We ran DFT (r2SCAN) on the vanadium silver gallium carbide V$_4$AgGaC$_2$ in P-6m2 and found that its field gradient Vzz (C) is 0.10 ×10²¹ V/m² and its field gradient's asymmetry (C) is 0.00. When the rubidium iridium fluoride Rb$_3$IrF$_6$ in C2/m is calculated with DFT (r2SCAN), the mean Bader charge (Rb) is 0.91 e, the mean Bader charge (Ir) is 1.70 e and the mean Bader charge (F) is -0.74 e. We ran DFT (r2SCAN) on the Ti-Zn-Ga compound Ti$_9$Zn$_2$Ga in P4/mmm and found that its electrons per atom (filled shells, Ti 3d) is 3.0, its band centre from the Fermi level (filled shells, Ti 3d) is -1.19 eV, its electrons per atom (filled shells, Zn 3d) is 9.9, its band centre from the Fermi level (filled shells, Zn 3d) is -6.99 eV, its electrons per atom (filled shells, Ga 4s) is 1.2 and its band centre from the Fermi level (filled shells, Ga 4s) is -7.00 eV. When the yttrium cobalt gallium carbide YCo$_2$GaC in Cmcm is calculated with DFT (r2SCAN), the log moment slope with log volume is 7.44 and the hydrostatic bulk modulus is 140 GPa. When the barium lanthanum chromium oxide BaLa$_2$CrO$_5$ in Immm is calculated with r2SCAN+U, the volume is 15.9 Å³ per atom. We ran r2SCAN shifted to the HSE06 gap + spin-orbit coupling on the strontium bismuth osmium oxide SrBi$_2$OsO$_8$ in Cmmm and found that its refractive index at 589 nm (along a) is 0.94, its refractive index at 589 nm (along b) is 2.31 and its refractive index at 589 nm (along c) is 2.78. We ran DFT (r2SCAN) on the 119Sn Mössbauer spectrum of Ho3Cu4Sn4 in C2/m and found that its mean isomer shift against CaSnO3 or SnO2 is 1.67 mm/s. When the copper zinc silicide Cu$_3$ZnSi in R-3m is calculated with DFT (r2SCAN), the formation energy is -0.01 eV per atom.